{"formula": "cubic CdTe", "case": "Ta-for-Cd substitution (Ta_Cd), charge +3, atom: Te with 1 Ta at 2.64 Å and 3 Cd at 3.08 Å, 2.6 Å from the defect", "xc": "r2SCAN", "net Bader charge on Te in the ground state [e]": -0.64, "Te Bader charge variation ΔQ with respect to the perfect lattice [e]": -0.04}